SCAN gives HfZrTiN$_3$ [I4mm, tetragonal] (remark: doubtful: it includes the strain energy of another functional's geometry) a formation energy from the elements of -1.96 eV per atom.

r2SCAN meta-GGA predicts that hcp lithium metal [P6$_3$/mmc, hexagonal] (uniaxially strained by -1.5% along [0001]) has an electrical resistivity at 300 K of 9.2 μΩ cm. In experiments on unstrained Li (Im-3m), the resistivity is 9.32 μΩ cm (298 K).